- orthorhombic nickel digermanide (111) surface (space group Cmce), no spin: r2SCAN surface formation energy 0.74 J/m²
- orthorhombic Ba2LuH3O2 (space group Cccm): r2SCAN energy relative to the most stable decomposition products 24 meV per atom